Calculated properties

| formula | symmetry | method | birefringence | refractive index |
|---|---|---|---|---|
| CuScTe2 | I-42d | HSE06+D3, of the electrons alone, at long wavelengths | 0.054 | 2.773 |